First-principles data

Crystal, Case, Method, Remark, Result
gas-phase ligand exchange Rh(EtCp)(chd) + AlH3 → RhH(chd) + AlH2(EtCp), "chd: 1,3-cyclohexadiene", transition-state theory with Eckart tunneling on PW6B95-D3(BJ)//ωB97X-D3(BJ), "not checked against measurements; in ωB97M-V at 300 °C it's limited by the products' separation, so only an upper bound", common logarithm of the high-pressure limiting rate coefficient in cm³ molecule⁻¹ s⁻¹ at 100 °C -26.8; common logarithm of the high-pressure limiting rate coefficient in cm³ molecule⁻¹ s⁻¹ at 200 °C -22.4; common logarithm of the high-pressure limiting rate coefficient in cm³ molecule⁻¹ s⁻¹ at 300 °C -19.6; common logarithm of the high-pressure limiting rate coefficient in cm³ molecule⁻¹ s⁻¹ at 400 °C -17.5
the gas-phase ligand exchange Ga(C2H5)3 + SiCl(CH3)3 → Ga(C2H5)2Cl + Si(CH2CH3)(CH3)3, -, transition-state theory with Eckart tunneling on PW6B95-D3(BJ)//ωB97X-D3(BJ), not checked against measurements, common logarithm of the high-pressure limiting rate coefficient in cm³ molecule⁻¹ s⁻¹ at 100 °C -31.2; common logarithm of the high-pressure limiting rate coefficient in cm³ molecule⁻¹ s⁻¹ at 200 °C -28.0; common logarithm of the high-pressure limiting rate coefficient in cm³ molecule⁻¹ s⁻¹ at 300 °C -26.0; common logarithm of the high-pressure limiting rate coefficient in cm³ molecule⁻¹ s⁻¹ at 400 °C -24.5
gas-phase OA reaction Ir(hfac)(CO) + H2O ⟶ IrH(hfac)(OH)(CO), hfac: hexafluoroacetylacetonate, transition-state theory with Eckart tunneling on PBE0-D3(BJ)//ωB97X-D3(BJ), "the same calculation in ωB97M-V missed its lab check on rates; overstated, as the saddle lies below the reactants; may be far slower at low pressure", common logarithm of the high-pressure limiting rate coefficient in cm³ molecule⁻¹ s⁻¹ at 100 °C -9.3; common logarithm of the high-pressure limiting rate coefficient in cm³ molecule⁻¹ s⁻¹ at 200 °C -9.3; common logarithm of the high-pressure limiting rate coefficient in cm³ molecule⁻¹ s⁻¹ at 300 °C -9.5; common logarithm of the high-pressure limiting rate coefficient in cm³ molecule⁻¹ s⁻¹ at 400 °C -9.8
gas-phase formation of Si(OH)4 and HBr from SiBr(OH)3 and H2O by protonolysis, -, transition-state theory with Eckart tunneling on PW6B95-D3(BJ)//ωB97X-D3(BJ), the same calculation in ωB97M-V missed its lab check on rates, common logarithm of the high-pressure limiting rate coefficient in cm³ molecule⁻¹ s⁻¹ at 100 °C -21.1; common logarithm of the high-pressure limiting rate coefficient in cm³ molecule⁻¹ s⁻¹ at 200 °C -19.7; common logarithm of the high-pressure limiting rate coefficient in cm³ molecule⁻¹ s⁻¹ at 300 °C -18.7; common logarithm of the high-pressure limiting rate coefficient in cm³ molecule⁻¹ s⁻¹ at 400 °C -18.0
the gas-phase protolysis Mo(NH2)F5 + NH3 → Mo(NH2)2F4 + HF, -, transition-state theory with Eckart tunneling on ωB97M-V//ωB97X-D3(BJ), this method missed its lab check on rates, common logarithm of the high-pressure limiting rate coefficient in cm³ molecule⁻¹ s⁻¹ at 100 °C -20.1; common logarithm of the high-pressure limiting rate coefficient in cm³ molecule⁻¹ s⁻¹ at 200 °C -18.9; common logarithm of the high-pressure limiting rate coefficient in cm³ molecule⁻¹ s⁻¹ at 300 °C -18.0; common logarithm of the high-pressure limiting rate coefficient in cm³ molecule⁻¹ s⁻¹ at 400 °C -17.4
the gas-phase protolysis WClF5 + HCl → WCl2F4 + HF, -, transition-state theory with Eckart tunneling on PW6B95-D3(BJ)//ωB97X-D3(BJ), the same calculation in ωB97M-V missed its lab check on rates, common logarithm of the high-pressure limiting rate coefficient in cm³ molecule⁻¹ s⁻¹ at 100 °C -27.8; common logarithm of the high-pressure limiting rate coefficient in cm³ molecule⁻¹ s⁻¹ at 200 °C -24.7; common logarithm of the high-pressure limiting rate coefficient in cm³ molecule⁻¹ s⁻¹ at 300 °C -22.6; common logarithm of the high-pressure limiting rate coefficient in cm³ molecule⁻¹ s⁻¹ at 400 °C -21.2
Ni(tmeda)Cl2 + Cl → Ni(CH3N(CH2)CH2CH2N(CH3)CH3)Cl2 + HCl in the gas phase, tmeda: tetramethylethylenediamine, transition-state theory with Eckart tunneling on r2SCAN-D4//ωB97X-D3(BJ), "not checked against measurements; spin-contaminated; part of the path wasn't followed, so the barrier may be higher; a lower saddle may exist", common logarithm of the high-pressure limiting rate coefficient in cm³ molecule⁻¹ s⁻¹ at 100 °C -15.1; common logarithm of the high-pressure limiting rate coefficient in cm³ molecule⁻¹ s⁻¹ at 200 °C -14.7; common logarithm of the high-pressure limiting rate coefficient in cm³ molecule⁻¹ s⁻¹ at 300 °C -14.3; common logarithm of the high-pressure limiting rate coefficient in cm³ molecule⁻¹ s⁻¹ at 400 °C -14.1
gas-phase oxidative addition Ru(cymene) + H2S → RuH(cymene)(SH), cymene: p-cymene, transition-state theory with Eckart tunneling on ωB97M-V//ωB97X-D3(BJ) (ωB97X-V for some structures), "this method missed its lab check on rates; in ωB97M-V at 300 °C it's limited by collisions, so only an upper bound; needs a change of spin, so may be far slower; overstated, as the saddle lies below the reactants; may be far slower at low pressure", triplet-channel log₁₀[k∞(100 °C)/(cm³ molecule⁻¹ s⁻¹)] -9.4; triplet-channel log₁₀[k∞(200 °C)/(cm³ molecule⁻¹ s⁻¹)] -9.3; triplet-channel log₁₀[k∞(300 °C)/(cm³ molecule⁻¹ s⁻¹)] -9.3; triplet-channel log₁₀[k∞(400 °C)/(cm³ molecule⁻¹ s⁻¹)] -9.3
gas-phase oxygen transfer NbHCp2 + N2O → NbH(O)Cp2 + N2, -, transition-state theory with Eckart tunneling on r2SCAN-D4//ωB97X-D3(BJ), "the same calculation in ωB97M-V missed its lab check on rates; needs a change of spin, so may be far slower; a far lower saddle may exist; overstated, as the saddle lies below the reactants", singlet-channel log₁₀[k∞(100 °C)/(cm³ molecule⁻¹ s⁻¹)] -9.4; singlet-channel log₁₀[k∞(200 °C)/(cm³ molecule⁻¹ s⁻¹)] -9.4; singlet-channel log₁₀[k∞(300 °C)/(cm³ molecule⁻¹ s⁻¹)] -9.4; singlet-channel log₁₀[k∞(400 °C)/(cm³ molecule⁻¹ s⁻¹)] -9.4
the gas-phase protolysis YCp3 + HCOOH → Y(HCOO)Cp2 + CpH, -, transition-state theory with Eckart tunneling on PW6B95-D3(BJ)//ωB97X-D3(BJ), "the same calculation in ωB97M-V missed its lab check on rates; overstated, as the saddle lies below the reactants", common logarithm of the high-pressure limiting rate coefficient in cm³ molecule⁻¹ s⁻¹ at 100 °C -11.5; common logarithm of the high-pressure limiting rate coefficient in cm³ molecule⁻¹ s⁻¹ at 200 °C -12.1; common logarithm of the high-pressure limiting rate coefficient in cm³ molecule⁻¹ s⁻¹ at 300 °C -12.4; common logarithm of the high-pressure limiting rate coefficient in cm³ molecule⁻¹ s⁻¹ at 400 °C -12.7
the gas-phase ligand exchange WH2Cl3 + SiH4 → WH3Cl2 + SiH3Cl, -, transition-state theory with Eckart tunneling on r2SCAN-D4//ωB97X-D3(BJ), not checked against measurements; a structure keeps a stray imaginary mode; strong spin-orbit coupling is left out, common logarithm of the high-pressure limiting rate coefficient in cm³ molecule⁻¹ s⁻¹ at 100 °C -22.3; common logarithm of the high-pressure limiting rate coefficient in cm³ molecule⁻¹ s⁻¹ at 200 °C -20.6; common logarithm of the high-pressure limiting rate coefficient in cm³ molecule⁻¹ s⁻¹ at 300 °C -19.4; common logarithm of the high-pressure limiting rate coefficient in cm³ molecule⁻¹ s⁻¹ at 400 °C -18.6
the gas-phase protolysis TaF3I2 + HI → TaF2I3 + HF, -, transition-state theory with Eckart tunneling on ωB97M-V//ωB97X-D3(BJ), this method missed its lab check on rates, common logarithm of the high-pressure limiting rate coefficient in cm³ molecule⁻¹ s⁻¹ at 100 °C -20.6; common logarithm of the high-pressure limiting rate coefficient in cm³ molecule⁻¹ s⁻¹ at 200 °C -19.2; common logarithm of the high-pressure limiting rate coefficient in cm³ molecule⁻¹ s⁻¹ at 300 °C -18.3; common logarithm of the high-pressure limiting rate coefficient in cm³ molecule⁻¹ s⁻¹ at 400 °C -17.6
gas-phase formation of WO(OH)2Cl2 and HCl from WO(OH)Cl3 and H2O by protonolysis, -, transition-state theory with Eckart tunneling on PW6B95-D3(BJ)//ωB97X-D3(BJ), the same calculation in ωB97M-V missed its lab check on rates, common logarithm of the high-pressure limiting rate coefficient in cm³ molecule⁻¹ s⁻¹ at 100 °C -14.9; common logarithm of the high-pressure limiting rate coefficient in cm³ molecule⁻¹ s⁻¹ at 200 °C -14.7; common logarithm of the high-pressure limiting rate coefficient in cm³ molecule⁻¹ s⁻¹ at 300 °C -14.6; common logarithm of the high-pressure limiting rate coefficient in cm³ molecule⁻¹ s⁻¹ at 400 °C -14.4
Al(C2H5)(CH3)Cl + Zn(C2H5)2 → Al(C2H5)2Cl + Zn(C2H5)(CH3) (gas-phase ligand exchange), -, transition-state theory with Eckart tunneling on PW6B95-D3(BJ)//ωB97X-D3(BJ), "not checked against measurements; overstated, as the saddle lies below the reactants", common logarithm of the high-pressure limiting rate coefficient in cm³ molecule⁻¹ s⁻¹ at 100 °C -9.8; common logarithm of the high-pressure limiting rate coefficient in cm³ molecule⁻¹ s⁻¹ at 200 °C -10.1; common logarithm of the high-pressure limiting rate coefficient in cm³ molecule⁻¹ s⁻¹ at 300 °C -10.9; common logarithm of the high-pressure limiting rate coefficient in cm³ molecule⁻¹ s⁻¹ at 400 °C -11.6
InF3 + SiCl4 → InClF2 + SiCl3F (gas-phase ligand exchange), -, transition-state theory with Eckart tunneling on PW6B95-D3(BJ)//ωB97X-D3(BJ), "not checked against measurements; part of the path wasn't followed, so the barrier may be higher; overstated, as the saddle lies below the reactants", common logarithm of the high-pressure limiting rate coefficient in cm³ molecule⁻¹ s⁻¹ at 100 °C -11.1; common logarithm of the high-pressure limiting rate coefficient in cm³ molecule⁻¹ s⁻¹ at 200 °C -11.8; common logarithm of the high-pressure limiting rate coefficient in cm³ molecule⁻¹ s⁻¹ at 300 °C -12.2; common logarithm of the high-pressure limiting rate coefficient in cm³ molecule⁻¹ s⁻¹ at 400 °C -12.5
gas-phase ligand exchange Ta(N(CH3)2)5 + AlH(CH3)2 → TaH(N(CH3)2)4 + Al(N(CH3)2)(CH3)2, -, transition-state theory with Eckart tunneling on PBE0-D3(BJ)//ωB97X-D3(BJ), "not checked against measurements; in ωB97M-V at 300 °C it's limited by collisions, so only an upper bound; overstated, as the saddle lies below the reactants", common logarithm of the high-pressure limiting rate coefficient in cm³ molecule⁻¹ s⁻¹ at 100 °C -9.5; common logarithm of the high-pressure limiting rate coefficient in cm³ molecule⁻¹ s⁻¹ at 200 °C -9.5; common logarithm of the high-pressure limiting rate coefficient in cm³ molecule⁻¹ s⁻¹ at 300 °C -9.4; common logarithm of the high-pressure limiting rate coefficient in cm³ molecule⁻¹ s⁻¹ at 400 °C -9.4
gas-phase ligand exchange Mo(N(CH3)2)4 + Al(CH3)3 → Mo(N(CH3)2)3(CH3) + Al(N(CH3)2)(CH3)2, -, transition-state theory with Eckart tunneling on r2SCAN-D4//ωB97X-D3(BJ), "not checked against measurements; overstated, as the saddle lies below the reactants", common logarithm of the high-pressure limiting rate coefficient in cm³ molecule⁻¹ s⁻¹ at 100 °C -16.1; common logarithm of the high-pressure limiting rate coefficient in cm³ molecule⁻¹ s⁻¹ at 200 °C -15.8; common logarithm of the high-pressure limiting rate coefficient in cm³ molecule⁻¹ s⁻¹ at 300 °C -15.6; common logarithm of the high-pressure limiting rate coefficient in cm³ molecule⁻¹ s⁻¹ at 400 °C -15.4
gas-phase abstraction from SiCl(CH3)3 by atomic chlorine to form SiCl(CH2)(CH3)2 and HCl, -, transition-state theory with Eckart tunneling on PW6B95-D3(BJ)//ωB97X-D3(BJ), -, common logarithm of the high-pressure limiting rate coefficient in cm³ molecule⁻¹ s⁻¹ at 100 °C -9.8; common logarithm of the high-pressure limiting rate coefficient in cm³ molecule⁻¹ s⁻¹ at 200 °C -10.1; common logarithm of the high-pressure limiting rate coefficient in cm³ molecule⁻¹ s⁻¹ at 300 °C -10.3; common logarithm of the high-pressure limiting rate coefficient in cm³ molecule⁻¹ s⁻¹ at 400 °C -10.4
gas-phase reaction AlH(CH3)2 + (CH3)2NNH2 → AlH(CH3N(CH3)NH)(CH3) + CH4, -, transition-state theory with Eckart tunneling on ωB97M-V//ωB97X-D3(BJ), this method missed its lab check on rates, common logarithm of the high-pressure limiting rate coefficient in cm³ molecule⁻¹ s⁻¹ at 100 °C -17.3; common logarithm of the high-pressure limiting rate coefficient in cm³ molecule⁻¹ s⁻¹ at 200 °C -16.9; common logarithm of the high-pressure limiting rate coefficient in cm³ molecule⁻¹ s⁻¹ at 300 °C -16.7; common logarithm of the high-pressure limiting rate coefficient in cm³ molecule⁻¹ s⁻¹ at 400 °C -16.4
gas-phase OA reaction Ir(hfac)(CO) + CH4 ⟶ IrH(hfac)(CH3)(CO), hfac: hexafluoroacetylacetonate, transition-state theory with Eckart tunneling on ωB97M-V//ωB97X-D3(BJ), "this method missed its lab check on rates; in ωB97M-V at 300 °C it's limited by collisions, so only an upper bound; overstated, as the saddle lies below the reactants; may be far slower at low pressure", common logarithm of the high-pressure limiting rate coefficient in cm³ molecule⁻¹ s⁻¹ at 100 °C -9.3; common logarithm of the high-pressure limiting rate coefficient in cm³ molecule⁻¹ s⁻¹ at 200 °C -9.2; common logarithm of the high-pressure limiting rate coefficient in cm³ molecule⁻¹ s⁻¹ at 300 °C -9.2; common logarithm of the high-pressure limiting rate coefficient in cm³ molecule⁻¹ s⁻¹ at 400 °C -9.1
the gas-phase abstraction Mo((CH3)3CN)2(N(CH3)2)2 + CH3 → Mo(CH3C(CH2)(CH3)N)((CH3)3CN)(N(CH3)2)2 + CH4, -, transition-state theory with Eckart tunneling on r2SCAN-D4//ωB97X-D3(BJ), not checked against measurements, common logarithm of the high-pressure limiting rate coefficient in cm³ molecule⁻¹ s⁻¹ at 100 °C -17.8; common logarithm of the high-pressure limiting rate coefficient in cm³ molecule⁻¹ s⁻¹ at 200 °C -17.1; common logarithm of the high-pressure limiting rate coefficient in cm³ molecule⁻¹ s⁻¹ at 300 °C -16.5; common logarithm of the high-pressure limiting rate coefficient in cm³ molecule⁻¹ s⁻¹ at 400 °C -16.0
gas-phase formation of Ta(CH3)3I2 and HCl from Ta(CH3)3ClI and HI by protonolysis, -, transition-state theory with Eckart tunneling on CCSD(T)//ωB97X-D3(BJ), "the same calculation in ωB97M-V missed its lab check on rates; its basis overbinds saddles with such heavy atoms, so the barrier is probably too low", common logarithm of the high-pressure limiting rate coefficient in cm³ molecule⁻¹ s⁻¹ at 100 °C -22.2; common logarithm of the high-pressure limiting rate coefficient in cm³ molecule⁻¹ s⁻¹ at 200 °C -20.4; common logarithm of the high-pressure limiting rate coefficient in cm³ molecule⁻¹ s⁻¹ at 300 °C -19.2; common logarithm of the high-pressure limiting rate coefficient in cm³ molecule⁻¹ s⁻¹ at 400 °C -18.4
the gas-phase ligand exchange IrCl3 + SiH(CH3)3 → IrHCl2 + SiCl(CH3)3, -, transition-state theory with Eckart tunneling on ωB97M-V//ωB97X-D3(BJ), "not checked against measurements; in ωB97M-V at 300 °C it's limited by collisions, so only an upper bound; overstated, as the saddle lies below the reactants; strong spin-orbit coupling is left out", common logarithm of the high-pressure limiting rate coefficient in cm³ molecule⁻¹ s⁻¹ at 100 °C -9.5; common logarithm of the high-pressure limiting rate coefficient in cm³ molecule⁻¹ s⁻¹ at 200 °C -9.5; common logarithm of the high-pressure limiting rate coefficient in cm³ molecule⁻¹ s⁻¹ at 300 °C -9.5; common logarithm of the high-pressure limiting rate coefficient in cm³ molecule⁻¹ s⁻¹ at 400 °C -9.4
gas-phase reaction Si(OCH3)3(CH2CH2CH3) + cyclo[NHSiH2NHSiH2] → Si(OCH3)2(CH2CH2CH3)(NHSiH2NHSiH2OCH3), second reactant: a molecular model of a silazane ring of two Si; surface modeled: silicon nitride, transition-state theory with Eckart tunneling on ωB97M-V//ωB97X-D3(BJ), not checked against measurements; a structure keeps a stray imaginary mode; a lower saddle may exist, common logarithm of the high-pressure limiting rate coefficient in cm³ molecule⁻¹ s⁻¹ at 100 °C -20.5; common logarithm of the high-pressure limiting rate coefficient in cm³ molecule⁻¹ s⁻¹ at 200 °C -19.8; common logarithm of the high-pressure limiting rate coefficient in cm³ molecule⁻¹ s⁻¹ at 300 °C -19.3; common logarithm of the high-pressure limiting rate coefficient in cm³ molecule⁻¹ s⁻¹ at 400 °C -19.0
gas-phase abstraction Co(Me-amd)2 + OH → Co(CH3NC(CH2)NCH3)(Me-amd) + H2O, "Me-amd: N,N'-dimethylacetamidinate", transition-state theory with Eckart tunneling on PW6B95-D3(BJ)//ωB97X-D3(BJ), "not checked against measurements; overstated, as the saddle lies below the reactants", common logarithm of the high-pressure limiting rate coefficient in cm³ molecule⁻¹ s⁻¹ at 100 °C -9.3; common logarithm of the high-pressure limiting rate coefficient in cm³ molecule⁻¹ s⁻¹ at 200 °C -9.4; common logarithm of the high-pressure limiting rate coefficient in cm³ molecule⁻¹ s⁻¹ at 300 °C -9.8; common logarithm of the high-pressure limiting rate coefficient in cm³ molecule⁻¹ s⁻¹ at 400 °C -10.2
the gas-phase silylation BBr3 + SiHCl3 → BBr2SiCl3 + HBr, -, transition-state theory with Eckart tunneling on PBE0-D3(BJ)//ωB97X-D3(BJ), not checked against measurements, common logarithm of the high-pressure limiting rate coefficient in cm³ molecule⁻¹ s⁻¹ at 100 °C -33.5; common logarithm of the high-pressure limiting rate coefficient in cm³ molecule⁻¹ s⁻¹ at 200 °C -29.6; common logarithm of the high-pressure limiting rate coefficient in cm³ molecule⁻¹ s⁻¹ at 300 °C -27.0; common logarithm of the high-pressure limiting rate coefficient in cm³ molecule⁻¹ s⁻¹ at 400 °C -25.2
the gas-phase ligand exchange SiBr4 + GeH4 → SiHBr3 + GeH3Br, -, transition-state theory with Eckart tunneling on PW6B95-D3(BJ)//ωB97X-D3(BJ), not checked against measurements, common logarithm of the high-pressure limiting rate coefficient in cm³ molecule⁻¹ s⁻¹ at 100 °C -38.2; common logarithm of the high-pressure limiting rate coefficient in cm³ molecule⁻¹ s⁻¹ at 200 °C -32.9; common logarithm of the high-pressure limiting rate coefficient in cm³ molecule⁻¹ s⁻¹ at 300 °C -29.4; common logarithm of the high-pressure limiting rate coefficient in cm³ molecule⁻¹ s⁻¹ at 400 °C -26.9
gas-phase formation of MoO(CH3CH2O)Cl3 and HCl from MoOCl4 and CH3CH2OH by protonolysis, -, transition-state theory with Eckart tunneling on r2SCAN-D4//ωB97X-D3(BJ), the same calculation in ωB97M-V missed its lab check on rates, common logarithm of the high-pressure limiting rate coefficient in cm³ molecule⁻¹ s⁻¹ at 100 °C -13.4; common logarithm of the high-pressure limiting rate coefficient in cm³ molecule⁻¹ s⁻¹ at 200 °C -13.7; common logarithm of the high-pressure limiting rate coefficient in cm³ molecule⁻¹ s⁻¹ at 300 °C -13.9; common logarithm of the high-pressure limiting rate coefficient in cm³ molecule⁻¹ s⁻¹ at 400 °C -14.0
gas-phase abstraction from Pt(CH3)2(CO)2 by atomic oxygen to form Pt(CH2)(CH3)(CO)2 and OH, -, transition-state theory with Eckart tunneling on ωB97M-V//ωB97X-D3(BJ), not checked against measurements, common logarithm of the high-pressure limiting rate coefficient in cm³ molecule⁻¹ s⁻¹ at 100 °C -13.0; common logarithm of the high-pressure limiting rate coefficient in cm³ molecule⁻¹ s⁻¹ at 200 °C -12.8; common logarithm of the high-pressure limiting rate coefficient in cm³ molecule⁻¹ s⁻¹ at 300 °C -12.6; common logarithm of the high-pressure limiting rate coefficient in cm³ molecule⁻¹ s⁻¹ at 400 °C -12.4
bimolecular oxidative-addition reaction between MoBr4(g) and CH4(g) producing MoH(CH3)Br4(g), -, transition-state theory with Eckart tunneling on r2SCAN-D4//ωB97X-D3(BJ), "the same calculation in ωB97M-V missed its lab check on rates; needs a change of spin, so may be far slower; may be far slower at low pressure", singlet-channel log₁₀[k∞(100 °C)/(cm³ molecule⁻¹ s⁻¹)] -40.8; singlet-channel log₁₀[k∞(200 °C)/(cm³ molecule⁻¹ s⁻¹)] -34.8; singlet-channel log₁₀[k∞(300 °C)/(cm³ molecule⁻¹ s⁻¹)] -30.9; singlet-channel log₁₀[k∞(400 °C)/(cm³ molecule⁻¹ s⁻¹)] -28.1
the gas-phase protolysis Si(OCH3)3(OH) + H2O → Si(OCH3)2(OH)2 + CH3OH, -, transition-state theory with Eckart tunneling on ωB97M-V//ωB97X-D3(BJ), this method missed its lab check on rates, common logarithm of the high-pressure limiting rate coefficient in cm³ molecule⁻¹ s⁻¹ at 100 °C -26.7; common logarithm of the high-pressure limiting rate coefficient in cm³ molecule⁻¹ s⁻¹ at 200 °C -24.2; common logarithm of the high-pressure limiting rate coefficient in cm³ molecule⁻¹ s⁻¹ at 300 °C -22.5; common logarithm of the high-pressure limiting rate coefficient in cm³ molecule⁻¹ s⁻¹ at 400 °C -21.3
the gas-phase ligand exchange Ti(CH3)Cl3 + Zn(C2H5)2 → Ti(C2H5)Cl3 + Zn(C2H5)(CH3), -, transition-state theory with Eckart tunneling on r2SCAN-D4//ωB97X-D3(BJ), not checked against measurements; a lower saddle may exist, common logarithm of the high-pressure limiting rate coefficient in cm³ molecule⁻¹ s⁻¹ at 100 °C -19.3; common logarithm of the high-pressure limiting rate coefficient in cm³ molecule⁻¹ s⁻¹ at 200 °C -18.7; common logarithm of the high-pressure limiting rate coefficient in cm³ molecule⁻¹ s⁻¹ at 300 °C -18.2; common logarithm of the high-pressure limiting rate coefficient in cm³ molecule⁻¹ s⁻¹ at 400 °C -17.9